A15 Ti3Ir was studied in MS-PBEl, where its density of states within about 0.2 eV of the Fermi level equals 1.287 states/eV per atom. Zn2Pb2BiAsSb2 [P1] was studied in DFT-r2SCAN, where its density of states within about 0.4 eV of the Fermi level equals 0.160 states/eV per atom, its highest zone-centre vibration of the computed cell equals 223.9 cm⁻¹ and its energy of mixing from ZnPbAsSb and ZnPbBiSb in the Cc structure equals 4.687 meV/atom.